DFT results

We ran r2SCAN meta-GGA on Na2La2Ag(BO3)3 (Ima2) and found that its free energy of the step from OH to O is 0.90 eV, its free energy of adsorbed OH is 2.05 eV and its distance from 1.6 eV of the free energy of the step from OH to O is 0.70 eV.

When NiWO4 (P2/c) (face: (0 0 1)) is calculated with r2SCAN+U, the free energy of the step from OH to O is 2.28 eV and the free energy of adsorbed OH is 1.28 eV.